Simulation summary

With r²SCAN+rVV10, we obtain for the reaction SiH2(g) → SiH2* (addition to dangling bonds; the Si atom bridges the two sites) at two bonded surface atoms (bare Ge and bare Ge) on Si(110) surface with its remaining dangling bonds terminated by H (A = 1.25 nm² per surface cell) a newly formed Si-Ge bond length in the product (shorter of two) of 2.35 Å and a r(Si-Ge) of the longer of the two newly formed bonds in the final state of 2.35 Å.
Calculations on the reaction Ge-H* + SiH3(NiPr2) → Ge-SiH3* + HNiPr2 (ligand exchange on a hydrogen-ended surface) on Ge(100)-(2×1)-H with singly H-terminated dimer atoms (A = 1.28 nm² per surface cell) with r²SCAN+rVV10 yield a d_Si-Ge (new bond, final state) of 2.37 Å.